crystal, space group, system, method, remark, result
intermetallic Ti3MoIr2, Cmmm, -, PBEsol, -, energy of formation -0.74 eV per atom
HfSH2, R3m, -, PBEsol, -, lowest optical phonon at the zone centre (negative if imaginary) 249.0 cm⁻¹
SnPbGe2 (tin lead germanide), Pmc2_1, (001) in-plane biaxial strain of +0.8%, PET-OMAD-S (machine-learned potential), -, "energy relative to the unstrained cell 1.065 meV/atom; mean in-plane stress, positive in tension 0.712 GPa"
intermetallic Sr2CdAu, Amm2, -, PBEsol, -, "density of states within about 0.2 eV of the Fermi level 0.679 states/eV per atom; mean Fermi velocity 4.267 10⁵ m/s; shear modulus (Hill average) 12.76 GPa; Young's modulus (Hill average) 33.91 GPa; Drude plasma energy (mean over directions) 3.783 eV; resistivity times mean free path, ρλ (mean over directions) 20.00 10⁻¹⁶ Ω m²"
Ti3MoC2N2, Cmmm, -, MACE-MPA-0 (machine-learned potential), -, bulk modulus 309 GPa
CaLa2AgAl3Ge2, Amm2, -, PBEsol, -, resistivity at 300 K 88.0 μΩ cm
RbIn4I5 (rubidium indium iodide), I4/m, (001) in-plane biaxial strain of +1.5%, r2SCAN, without LO-TO splitting, top optical phonon 108 cm⁻¹
monoclinic Ga2O3, -, (010) in-plane biaxial strain of +3%, PBEsol, -, "energy relative to the unstrained cell 19.76 meV/atom; mean in-plane stress, positive in tension 9.643 GPa"
BaZnSbH, P3m1, -, MACE-MPA-0+D3(BJ) (machine-learned potential), -, lowest optical phonon at the zone centre (negative if imaginary) 99.66 cm⁻¹
intermetallic Ba2CaAu, P4/mmm, -, PBEsol, -, density of states within about 0.2 eV of the Fermi level 1.045 states/eV per atom; mean Fermi velocity 3.127 10⁵ m/s; shear modulus (Hill average) 10.41 GPa; Young's modulus (Hill average) 26.66 GPa; elastic constant C11 42.38 GPa; elastic constant C12 10.97 GPa
GdNiO3 (gadolinium nickel oxide), R-3c, -, PBEsol, -, transverse speed of sound in a polycrystal 2.885 km/s; elastic Debye temperature 442.7 K
Cd2Sn2As2BiSb, C2, -, PET-MAD-S 1.6 (machine-learned potential), -, bulk modulus 45 GPa
Li6YLuP4 (lithium yttrium lutetium phosphide), C2/m, at the lattice parameters of Li6YLuAs4, r2SCAN, -, mean distance to the nearest neighbour 2.598 Å; mean distance from the P site to its 10 nearest neighbours 2.800 Å
CuNO3, R-3c, -, r2SCAN, without LO-TO splitting, top optical phonon 1275 cm⁻¹
ordered Sc0.8Ga0.2N, Immm, -, SevenNet-0 (machine-learned potential), without LO-TO splitting, top optical phonon 667 cm⁻¹
Au3TeSe3Br, R3m, -, r2SCAN, doubtful, lattice constant c 11.78 Å